{"compound": "Y2Mn7B3", "space_group": "P6/mmm", "method": "DFT-r2SCAN", "magnetisation μ0M [T]": 0.78, "degree of spin polarisation at the Fermi energy [%]": -55}
{"compound": "double perovskite OsCuSr2O6", "method": "r²SCAN+U", "magnetisation μ0M [T]": 0.095, "degree of spin polarisation at the Fermi energy [%]": 100}